First-principles data

formula; space group; case; functional; result
AgFe3; Pm-3m; -; r²SCAN; "maximum local magnetic moment 3.00 Bohr magnetons; μ_0M_s 1.87 T; absolute spin polarisation at the Fermi level 74 %; magnetic energy difference ΔE = E_other − EFM (lowest-energy other order) 114 meV per magnetic atom"
Cd3Ga2Te6; C2; (2 0 -1) surface plane; r²SCAN; ionisation energy 5.1 eV
CaSc2Te4; P2/m; -; Boltzmann equation in r2SCAN; "r2SCAN BTE coherent share of κ_lat at 300 K 3.60 %; κL,max/κL,min at 300 K (r2SCAN, BTE) 2.19; minimum over directions of the r2SCAN lattice thermal conductivity (LTC) at 300 K 2.23 W/m-K; mean ratio of phonon line width to phonon frequency at 300 K (DFT-BTE, r2SCAN) 1.94 %; average lattice thermal conductivity at 300 K from the Boltzmann transport equation with r2SCAN 3.78 W/m-K"
Ag2CdSSe3Sn; Cm; -; r²SCAN; "theoretical density 5.48 g/cc; signed distance to the hull of all other phases (positive above) 3 meV per atom; cohesive energy per atom 3.00 eV atom⁻¹"